GeHfSiTi [Pmmm] was studied in PBE, where its mean distance from Hf to its 12 nearest neighbours equals 2.903 Å.
Within PBEsol, Hf3Y [Imm2] is found to have a mean distance from Hf to its 12 nearest neighbours of 3.200 Å.
Within PBE, ordered Hf0.5Ti0.5 [C2/m] is found to have a mean distance from Hf to its 12 nearest neighbours of 3.052 Å and a mean distance from Ti to its 12 nearest neighbours of 3.040 Å.